{"compound": "hydroxylated α-cristobalite SiO2(101) (single silanols, 4.9 OH/nm²)", "system": "N atom (in C2H8NSi; bonded to 2 C and Si; accepting an H bond from O) of the adsorbed product of the step O-SiH(NMe2)2* → O-SiH2(NMe2)* + MeN=CH2 (earlier: SiH(NMe2)3 binds at O-H and loses NMe2 as HNMe2), adsorbed at a surface density of 0.61 × 10¹⁴ per cm²", "method": "r²SCAN on r²SCAN+rVV10 geometries", "remark": "the product may have lower forms", "ground-state Bader charge of N [e]": -1.52, "net Bader charge of the core-ionized nitrogen atom, core-hole charge included [e]": -1.33, "increase in the adsorbate's Bader electron population with the core hole (an overestimate of the charge transfer)": 0.13}
{"compound": "Ca-Si co-doped wurtzite GaN with 16.7% Ca and 16.7% Si on the cation sites", "system": "relaxed lattice parameters and positions (zero stress), one Ga32Ca8Si8N48 SQS, no configurational averaging", "method": "DFT-LDA", "remark": "not checked against measurements", "c-axis longitudinal speed of sound under open-circuit conditions [km/s]": 7.61}
{"compound": "Si(100)-(2×1) surface made up of H–Si–Si–NH2 dimers with all NH2 groups on one side of the row", "system": "band of the Si-H stretch of SiH bonded to three Si (2 modes per cell) at the reacting site after the step N-H* + MoO2Cl2 → N-MoO2Cl* + HCl, computational cell 1.2 nm² in area", "method": "rev-vdW-DF2", "remark": "the product may have lower forms", "intensity-weighted average harmonic wavenumber [cm^-1]": 2087}
{"compound": "the gas-phase dissociative ionization e⁻ + PH2(OSiMe3) → PH(OSiMe3) + H⁺ + 2 e⁻", "method": "ωB97M-V//ωB97X-D3(BJ)", "remark": "not checked against measurements", "thermochemical reaction threshold ΔE(0 K) [eV]": 16.71}
{"compound": "WSi2 (C11b), (114)[1-10] symmetric tilt GB, Cu on Si site", "system": "energetically preferred site, 0.82 nm² of boundary area per solute atom", "method": "r2SCAN meta-GGA", "distance from the Cu solute to the nearest Si atom [angstrom]": 2.24, "distance from the Cu solute to the nearest W atom [angstrom]": 2.62, "Q_Bader(Cu solute) [e]": -0.39, "copper solute atomic volume from Voronoi analysis [Å3]": 13.1}
{"compound": "β-Ga2O3", "space_group": "C2/m", "system": "C on O's site next to interstitial H, charge 0, spin 1/2, on the O site with 3 Ga at a mean 1.91 Å, about Cs symmetry, nucleus: C with 1 H at 1.08 Å and 3 Ga at 1.91 to 2.09 Å, part of the defect and with the most spin", "method": "HSE06 hybrid DFT", "remark": "this charge is never the stable one", "smallest-magnitude principal value of the ¹³C hyperfine tensor [MHz]": -20.3, "intermediate-magnitude principal value of the ¹³C hyperfine tensor [MHz]": -22.1, "largest-magnitude principal value of the ¹³C hyperfine tensor [MHz]": 161, "part of the ¹³C hyperfine constant a_iso due to core-electron spin polarization [MHz]": -68.9}
{"compound": "the reaction MoO(OH)Cl2* → MoO2Cl2* + H* on Si-terminated tetragonal MoSi2(112)", "method": "harmonic transition-state theory on r²SCAN+rVV10//rev-vdW-DF2", "remark": "the same calculation in rev-vdW-DF2 missed its lab check on barriers", "log10 kf(200 °C) in s⁻¹": 0.4, "log10 kf(300 °C) in s⁻¹": 2.6, "log10 kf(400 °C) in s⁻¹": 4.2, "log10 of the reverse rate coefficient in s⁻¹ per surface site at 300 °C, for unit coverages of the reacting species": 1.4}
{"compound": "germanium dangling bond with two Ge neighbors and one O neighbor, near the interface between Ge(001) and HfO2", "system": "0.4 Å into the Ge from interface 2, the lower (001) face of Ge against HfO2, total charge 0, reaction: Ge• + H2 → Ge-H + H", "method": "RPBE", "remark": "one path at one site in one model; the released atom ends up bonded, not free; not checked against measurements", "reaction energy ΔEr with non-interacting reactants and non-interacting products [eV]": 1.91}
{"compound": "electron-attachment-induced SiH3 loss from gas-phase Ir(SiH3)(CO) giving Ir(CO)⁻", "method": "ωB97M-V//ωB97X-D3(BJ)", "remark": "not checked against measurements", "thermochemical reaction threshold ΔE(0 K) [eV]": 1.82}
{"compound": "gaseous Nb(OH)2⁻", "system": "anion of: dihydroxoniobium", "method": "ωB97M-V//ωB97X-D3(BJ)", "ground state multiplicity M": 3}
{"compound": "Cu", "space_group": "Fm-3m", "system": "Cl on Cu's site at the top of the slip by 1/2[1-10] on (110)", "method": "r2SCAN meta-GGA", "remark": "not checked against measurements", "E_seg at the site nearest the fault plane, negative for binding [eV]": -0.743}
{"compound": "amorphous In-Ga-Zn oxide (In:Ga:Zn = 1:4:1)", "system": "Ga atom (neighbours O at 1.83, 1.96, 1.98 and 2.05 Å; H at 1.67 Å; nearest metal Zn at 2.99 Å; 1.67 Å from the defect) at an O vacancy holding one H (charge -1; as H on metal; the missing O was bonded to 3 Ga; nearest metals Ga at 1.8 Å, Ga at 2.0 Å, Ga at 2.3 Å, In at 2.8 Å and Ga at 2.9 Å)", "method": "r2SCAN meta-GGA", "remark": "such values missed their lab check; a learned potential made the glass; metals trap two of the electrons, and in HSE06 such forms are almost never as stable as charge +1; includes a lasting rearrangement of the glass", "⁷¹Ga QCC (C_Q) [MHz]": -13.1, "asymmetry parameter η of the electric field gradient tensor": 0.27}